Q: What does r2SCAN give for I6 O18 Pr2 [P21/c]?
A: The electron density-of-states effective mass is 5.4 m_0, the conduction band effective density of states N_c at room temperature is 3.2e+20 cm⁻³, the energy separation to the next conduction band is 0.00 eV, the hole mass is 5.8 m_0, the m*_DOS,h is 5.3 m_0 and the N_v at room temperature is 3.1e+20 cm⁻³.

Task: estimate the r²SCAN+U+rVV10 result for CaMn3Br8 [R-3m].
Answer: electron density-of-states effective mass 4.1 m_0, conduction band effective density of states N_c at room temperature 2.1e+20 cm⁻³, energy distance to the next-lowest conduction band with the same spin orientation 0.00 eV, hole mass 3.4 m_0, m*_DOS,h 9.3 m_0 and N_v at room temperature 7.1e+20 cm⁻³

Q: What does r²SCAN+rVV10 give for C9H11Cl3N6Pt [P21/m]?
A: The electron density-of-states effective mass is 19 m_0, the conduction band effective density of states N_c at room temperature is 2e+21 cm⁻³, the energy separation to the next conduction band is 0.00 eV, the hole mass is 11 m_0, the m*_DOS,h is 11 m_0 and the N_v at room temperature is 9.6e+20 cm⁻³.

Task: estimate the r²SCAN+rVV10 result for Tl3PbI5 [P212121].
Answer: electron density-of-states effective mass 0.93 m_0, conduction band effective density of states N_c at room temperature 2.3e+19 cm⁻³, energy separation to the next conduction band 0.02 eV, hole mass 2.6 m_0, m*_DOS,h 5.0 m_0 and N_v at room temperature 2.8e+20 cm⁻³

Q: What does r²SCAN+U give for F6 Fe1 Li2 Mg1 [P1]?
A: The electron density-of-states effective mass is 33 m_0, the conduction band effective density of states N_c at room temperature is 4.7e+21 cm⁻³, the energy distance to the next-lowest conduction band with the same spin orientation is 0.02 eV, the energy of the opposite-spin conduction band minimum above the CBM is 0.27 eV, the m*_DOS,h is 23 m_0 and the N_v at room temperature is 2.8e+21 cm⁻³.

Q: What does r²SCAN+U give for Ba2 F10 V3 [C2/m]?
A: The electron density-of-states effective mass is 0.54 m_0, the conduction band effective density of states N_c at room temperature is 9.9e+18 cm⁻³, the energy distance to the next-lowest conduction band with the same spin orientation is 0.41 eV, the m*_DOS,h is 26 m_0, the N_v at room temperature is 3.3e+21 cm⁻³ and the splitting between the top valence band and the next same-spin band is 0.07 eV.

Q: What does r2SCAN give for Mg3P2 [R-3c]?
A: The electron density-of-states effective mass is 1.4 m_0, the conduction band effective density of states N_c at room temperature is 4.1e+19 cm⁻³, the energy separation to the next conduction band is 0.00 eV, the hole mass is 0.56 m_0, the m*_DOS,h is 0.95 m_0 and the N_v at room temperature is 2.3e+19 cm⁻³.

Q: What does r²SCAN+rVV10 give for SrI2·6H2O [P321]?
A: The electron density-of-states effective mass is 0.38 m_0, the conduction band effective density of states N_c at room temperature is 6e+18 cm⁻³, the energy separation to the next conduction band is 1.84 eV, the hole mass is 1.2 m_0, the m*_DOS,h is 6.5 m_0 and the N_v at room temperature is 4.2e+20 cm⁻³.

Task: estimate the r²SCAN+rVV10 result for ordered Cs0.5Na0.5BBr4 [P-3].
Answer: electron density-of-states effective mass 3.0 m_0, conduction band effective density of states N_c at room temperature 1.3e+20 cm⁻³, energy separation to the next conduction band 0.00 eV, hole mass 5.9 m_0, m*_DOS,h 9.6 m_0 and N_v at room temperature 7.5e+20 cm⁻³

Q: What does r2SCAN give for CsGa(SeO3)2 [C2/m]?
A: The electron density-of-states effective mass is 4.3 m_0, the conduction band effective density of states N_c at room temperature is 2.2e+20 cm⁻³, the energy separation to the next conduction band is 0.04 eV, the hole mass is 13 m_0, the m*_DOS,h is 9.0 m_0 and the N_v at room temperature is 6.8e+20 cm⁻³.

Task: estimate the r2SCAN result for Cu2 Li2 O6 Po1 [C2/m].
Answer: electron density-of-states effective mass 0.91 m_0, conduction band effective density of states N_c at room temperature 2.2e+19 cm⁻³, energy distance to the next-lowest conduction band with the same spin orientation 0.36 eV, hole mass 14 m_0, m*_DOS,h 18 m_0 and N_v at room temperature 2e+21 cm⁻³

Task: estimate the r²SCAN+U result for Eu3 Fe1 O6 [Cmc21].
Answer: electron density-of-states effective mass 19 m_0, conduction band effective density of states N_c at room temperature 2.2e+21 cm⁻³, energy distance to the next-lowest conduction band with the same spin orientation 0.00 eV, energy of the opposite-spin conduction band minimum above the CBM 3.67 eV, hole mass 3.4 m_0 and m*_DOS,h 2.4 m_0

Q: What does r²SCAN+U+rVV10 give for Br4 Hg1 Mn1 [R-3m]?
A: The electron density-of-states effective mass is 0.32 m_0, the conduction band effective density of states N_c at room temperature is 4.4e+18 cm⁻³, the energy distance to the next-lowest conduction band with the same spin orientation is 1.51 eV, the energy of the opposite-spin conduction band minimum above the CBM is 0.07 eV, the hole mass is 2.3 m_0 and the m*_DOS,h is 3.1 m_0.

Q: What does r2SCAN give for Cs3Pu(PO4)2 [C2/m]?
A: The electron density-of-states effective mass is 12 m_0, the conduction band effective density of states N_c at room temperature is 1e+21 cm⁻³, the energy distance to the next-lowest conduction band with the same spin orientation is 0.01 eV, the energy of the opposite-spin conduction band minimum above the CBM is 1.62 eV, the m*_DOS,h is 21 m_0 and the N_v at room temperature is 2.5e+21 cm⁻³.

Q: What does r²SCAN+rVV10 give for C5H13Cl3N2Zn [P21]?
A: The electron density-of-states effective mass is 1.2 m_0, the conduction band effective density of states N_c at room temperature is 3.2e+19 cm⁻³, the energy separation to the next conduction band is 0.67 eV, the hole mass is 7.9 m_0, the m*_DOS,h is 7.3 m_0 and the N_v at room temperature is 5e+20 cm⁻³.

Q: What does r2SCAN give for NaScB2O5 [P21/c]?
A: The electron density-of-states effective mass is 15 m_0, the conduction band effective density of states N_c at room temperature is 1.5e+21 cm⁻³, the energy separation to the next conduction band is 0.00 eV, the hole mass is 12 m_0, the m*_DOS,h is 14 m_0 and the N_v at room temperature is 1.4e+21 cm⁻³.

Task: estimate the r2SCAN result for strontium tellurite (SrTeO3) [C2].
Answer: electron density-of-states effective mass 7.0 m_0, conduction band effective density of states N_c at room temperature 4.6e+20 cm⁻³, energy separation to the next conduction band 0.00 eV, hole mass 19 m_0, m*_DOS,h 10 m_0 and N_v at room temperature 8.1e+20 cm⁻³

Q: What does r²SCAN+rVV10 give for C6H10O3 [P32]?
A: The electron density-of-states effective mass is 3.8 m_0, the conduction band effective density of states N_c at room temperature is 1.8e+20 cm⁻³, the energy separation to the next conduction band is 0.04 eV, the hole mass is 19 m_0, the m*_DOS,h is 9.7 m_0 and the N_v at room temperature is 7.6e+20 cm⁻³.

Q: What does r2SCAN give for La(SH)2Br [P21/m]?
A: The electron density-of-states effective mass is 1.6 m_0, the conduction band effective density of states N_c at room temperature is 5e+19 cm⁻³, the energy separation to the next conduction band is 0.13 eV, the hole mass is 0.95 m_0, the m*_DOS,h is 0.95 m_0 and the N_v at room temperature is 2.3e+19 cm⁻³.

Q: What does r²SCAN+U give for LiCaCrF6 [P-31c]?
A: The electron density-of-states effective mass is 20 m_0, the conduction band effective density of states N_c at room temperature is 2.2e+21 cm⁻³, the energy distance to the next-lowest conduction band with the same spin orientation is 0.00 eV, the energy of the opposite-spin conduction band minimum above the CBM is 0.81 eV, the hole mass is 34 m_0 and the m*_DOS,h is 28 m_0.

Task: estimate the r2SCAN result for F8 In2 Mg1 [C2/m].
Answer: electron density-of-states effective mass 0.51 m_0, conduction band effective density of states N_c at room temperature 9.2e+18 cm⁻³, energy separation to the next conduction band 3.34 eV, hole mass 5.7 m_0, m*_DOS,h 7.8 m_0 and N_v at room temperature 5.5e+20 cm⁻³

Task: estimate the r2SCAN result for Ag2 Al1 Cu1 F6 [C2/m].
Answer: electron density-of-states effective mass 1.2 m_0, conduction band effective density of states N_c at room temperature 3.4e+19 cm⁻³, energy separation to the next conduction band 3.44 eV, hole mass 7.0 m_0, m*_DOS,h 15 m_0 and N_v at room temperature 1.5e+21 cm⁻³

Task: estimate the r2SCAN result for NaCmNb4O12 [I4/mmm].
Answer: electron density-of-states effective mass 1.2 m_0, conduction band effective density of states N_c at room temperature 3.2e+19 cm⁻³, energy distance to the next-lowest conduction band with the same spin orientation 0.05 eV, hole mass 2.6 m_0, m*_DOS,h 4.8 m_0 and N_v at room temperature 2.6e+20 cm⁻³

Q: What does r²SCAN+rVV10 give for K4 P4 Sn1 Sr2 [Cc]?
A: The electron density-of-states effective mass is 0.31 m_0, the conduction band effective density of states N_c at room temperature is 4.2e+18 cm⁻³, the energy separation to the next conduction band is 0.98 eV, the hole mass is 1.1 m_0, the m*_DOS,h is 1.5 m_0 and the N_v at room temperature is 4.8e+19 cm⁻³.